Calculated properties

Calculations on ZrSe₂ (zirconium(IV) selenide) (space group R3̄m) ((0001) in-plane biaxial strain of +0.75%) with PET-OMat-S+D3(BJ) (machine-learned potential) yield an energy relative to the unstrained cell of 1.011 meV/atom and a mean in-plane stress, positive in tension of 0.874 GPa.
With PBEsol, we obtain for chalcopyrite silver indium disulfide (ε_[100] = -1%, uniaxial) an energy relative to the unstrained cell of 0.196 meV/atom and a uniaxial stress, positive in tension of -0.259 GPa.
Calculations on ordered In₀.₂₅Ga₀.₅Al₀.₂₅Sb₀.₅As₀.₅ (space group Cm) (ε_[001] = -1%, uniaxial) with mBEEF yield an energy relative to the unstrained cell of 0.176 meV/atom and a uniaxial stress, positive in tension of -0.617 GPa.
With r2SCAN, we obtain for Cs₅H₃F₂ (space group C2/m) ((001) in-plane biaxial strain of +1.2%) an energy relative to the unstrained cell of 0.751 meV/atom and a mean in-plane stress, positive in tension of 0.331 GPa.
Calculations on pyrite-type palladium diselenide ((001) biaxial strain, ε_∥ = +2.25%, ε_⊥ = 0) with PET-OMAD-S (machine-learned potential) yield an energy relative to the unstrained cell of 10.94 meV/atom and a mean in-plane stress, positive in tension of 3.775 GPa.
Calculations on SrCa3O4 (space group Pm-3m) (+2% biaxial strain in the (001) plane) with r2SCAN yield an energy relative to the unstrained cell of 8.205 meV/atom and a mean in-plane stress, positive in tension of 4.241 GPa.
With MACE-MPA-0+D3(BJ) (machine-learned potential), we obtain for Li₂CdSnS₄ (space group I4̄2m) ((001) biaxial strain, ε_∥ = +3%, ε_⊥ = 0) an energy relative to the unstrained cell of 11.72 meV/atom and a mean in-plane stress, positive in tension of 2.644 GPa.
With r2SCAN, we obtain for InTaO₄ (indium orthotantalate) (space group C2/m) (ε_[010] = +1.5%, uniaxial) an energy relative to the unstrained cell of 2.281 meV/atom and a uniaxial stress, positive in tension of 3.416 GPa.
With r2SCAN+D3(BJ)-ATM, we obtain for TaTe₄ (tantalum tetratelluride) (space group P4/mcc) ([110], [001] shear strain component = +3.38%) an energy relative to the unstrained cell of 1.456 meV/atom and a shear stress of 0.488 GPa.
With LDA, we obtain for ordered Mg₀.₇₅Zn₀.₂₅O (space group Pm3̄m) ((001) in-plane biaxial strain of +2%) an energy relative to the unstrained cell of 8.201 meV/atom and a mean in-plane stress, positive in tension of 6.672 GPa.
Calculations on RbKLi2Se2 (space group P4mm) (+3% biaxial strain in the (110) plane, other dimensions held) with PBEsol yield an energy relative to the unstrained cell of 7.127 meV/atom and a mean in-plane stress, positive in tension of 1.469 GPa.
With LDA, we obtain for MgPb₂SnS₄ (space group P2/m) (ε_[100] = +2.4%, uniaxial) an energy relative to the unstrained cell of 2.433 meV/atom and a uniaxial stress, positive in tension of 1.449 GPa.
With HSE06, we obtain for NiMoO₃ (space group R3̄) ((0001) in-plane biaxial strain of -2%) an energy relative to the unstrained cell of 8.920 meV/atom and a mean in-plane stress, positive in tension of -7.369 GPa.
With rVV10, we obtain for ordered Bi₂Se₀.₅Te₂.₅ (space group R3̄m) (ε_[11̄00] = -1.6%, uniaxial) an energy relative to the unstrained cell of 1.326 meV/atom and a uniaxial stress, positive in tension of -0.754 GPa.
Calculations on SrAl₂C₂ (space group P3̄m1) ((0001) in-plane biaxial strain of -0.5%) with PET-OMat-S (machine-learned potential) yield an energy relative to the unstrained cell of 0.660 meV/atom and a mean in-plane stress, positive in tension of -1.491 GPa.
Calculations on Mg₃BN₃ (magnesium boronitride) (space group P4/mmm) ((001) in-plane biaxial strain of -1.5%) with LDA yield an energy relative to the unstrained cell of 4.319 meV/atom and a mean in-plane stress, positive in tension of -4.605 GPa.